Simulation summary

1. monoclinic La6As2PSb3 in C2/m: MS2 (remark: doubtful: it includes the strain energy of another functional's geometry) excess enthalpy over a mechanical mixture of R-3m La2AsSb and R-3m La2PSb 0.928 meV/atom